Computed values

Interstitial Na in α-quartz SiO2 (space group P3221) (charge 0, spin 1/2, about C1 symmetry, nucleus: O with 2 Si at 1.60 to 1.76 Å and 1 Na at 2.42 Å, 1.76 Å from the atom with the most spin) was studied in r2SCAN on HSE06 geometries (remark: this charge is never the stable one), where its e²qQ/h for ¹⁷O equals -3.82 MHz and its integrated spin magnetization in the atom's Voronoi volume equals 0.131 electrons.